- intermetallic Ag2Cu7Sn2Bi (P3m1): WC density of states within about 0.4 eV of the Fermi level 0.250 states/eV per atom
- Ta3V7Ge6 (P-62m), +4.5% biaxial strain in the (10-10) plane, other dimensions held: PBEsol density of states within about 0.4 eV of the Fermi level 0.790 states/eV per atom, energy relative to the unstrained cell 72.48 meV/atom, mean in-plane stress, positive in tension 16.29 GPa